monoclinic HfO2 (P21/c), Ta on Hf's site next to Y on Hf's site, charge -1, spin 1/2, about C1 symmetry, nucleus: O with 3 Hf at 2.11 to 2.28 Å and 1 Ta at 2.21 Å, 2.21 Å from the atom with the most spin by PBEsol on HSE06 geometries (remark: the sign means little, as η is near 1) => quadrupole coupling eQVzz/h of ¹⁷O -1.24 MHz